crystal & symmetry & system & theory & result \\
\hline
Pb₂Ti₃O₈ (lead titanium oxide) & C2/m, No. 12 & Ni interstitial & the study of a defect in HSE06 (with r²SCAN+rVV10's lattice and size correction) & donor ionisation energy EC − ED calculated with HSE06 0.52 eV; min(ET − EV, EC − ET) for the deepest defect level in HSE06 0.52 eV \\
1T-SiTe₂ & - & (01-13) surface & r²SCAN+rVV10 & workfunction 4.92 eV \\